Simulation summary

Compound; Space group; Case; Method; Result
Ca4Sr4Ba; I4/mmm, No. 139; -; r2SCAN; "length of lattice vector a 12.51 angstrom; lattice parameter c 5.895 angstrom"
Ni3PtO6; R3, No. 146; Au_Ni center (site 3 of 3), 1 in 12; AK13; "total spin moment ms of the cell 0.997 μ_B; highest spin moment of any atom 1.605 μ_B"
VLuO4; Cmcm, No. 63; Ta_V center, 1 in 6; r2SCAN; substitution energy -0.90 eV
CdNb2O6; Amm2; -; PET-OMAD-S+D3(BJ) (machine-learned potential); "modulus of rigidity (Hill average) 9.32 GPa; Young's modulus E in the Hill approximation 26.49 GPa; maximum phonon frequency at Γ (simulation cell) 957.5 cm⁻¹; Poisson's ratio νH in the Hill approximation 0.421; aggregate compressional wave velocity VP 4.210 km s⁻¹; polycrystalline transverse sound velocity 1.558 km s⁻¹"